r2SCAN+rVV10 predicts that an unsupported 6-cation-layer ZrO2 (001) slab cleaved from the antipolar Pbca phase (hkl for a 10.1 × 5.3 × 5.1 Å cell, ε_biax = -3%, bare) (remark: not checked against measurements) has a surface energy (mean of both faces, relative to the equally strained crystal) of 2.0 J m-2, an energy above the unstrained bulk P21/c phase of 637.6 meV per cation, a parent-crystal energy at the film's strain, referenced to the bulk monoclinic P21/c phase at zero strain of 115.0 meV per cation and an absolute difference in E_vac between the top and bottom surfaces of 0.00 eV.
r2SCAN on r2SCAN+rVV10 geometries gives an unsupported 6-cation-layer Hf0.5Zr0.5O2 (100) slab cleaved from the antipolar Pbca phase (10.0 × 5.2 × 5.1 Å cell setting, Hf/Zr ordered in alternate layers, substitutional NH on 2 O site(s) per 27 Å² of each surface) (remark: not checked against measurements) a surface energy (mean of both faces, relative to the crystal and free NH3 and H2O at 0 K) of 3.1 J m-2, an energy measured from bulk monoclinic (P21/c) and reservoirs of free NH3 and H2O at 0 K of 900.5 meV per cation, a bulk energy of the parent phase with respect to monoclinic P21/c bulk of 40.9 meV per cation and a reaction energy relative to the bare film per O replaced by NH, with NH3 consumed and H2O released (negative if favorable) of 0.936 eV.
LDA on r2SCAN+rVV10 geometries gives a Pca2_1 HfO2 (111) slab in vacuum (5 cation layers) (polarization along c, 1 OH⁻ adsorbed on the positive surface and 1 H⁺ on the negative surface per 45 Å² cell) (remark: not checked against measurements) a surface energy (mean of both faces, relative to the crystal and free H2O at 0 K) of 1.2 J m-2, a formation energy relative to monoclinic P21/c bulk and gas-phase H2O at 0 K of 376.5 meV per cation, a bulk energy of the parent phase with respect to monoclinic P21/c bulk of 48.6 meV per cation and a total-energy change per pair of compensating surface charges, relative to the bare film, with H2O consumed (negative if favored) of -2.797 eV.